monoclinic ordered PbSe₀.₇₅S₀.₂₅ in Cm / r2SCAN meta-GGA / theoretical lowest direct bandgap: 1.385 eV
rhombohedral Ag₂HfI₆ in R-3 / DD-r²SCANH / theoretical lowest direct bandgap: 2.975 eV
Y2Sc2AlN5 in R3m, +2% uniaxial strain along [1-100], other dimensions held / r2SCAN meta-GGA / theoretical lowest direct bandgap: 1.399 eV
rhombohedral ZnHfF₆ in R-3 / HSE06 hybrid DFT / theoretical lowest direct bandgap: 9.168 eV
orthorhombic PbTe₂ in Pnnm / LC-ωPBE / theoretical lowest direct bandgap: 4.919 eV
tetragonal Al₃AsSb₂ in I-4m2 / TPSS / theoretical lowest direct bandgap: 1.063 eV
orthorhombic Rb₂Li₂CaZnSe₄ in C222, sheared by +3.38% between the [010] and [001] axes / PBE0 / theoretical lowest direct bandgap: 3.991 eV
triclinic YPSe₄ in P-1, 0.5 GPa / HSE06+D3(BJ) / theoretical lowest direct bandgap: 1.846 eV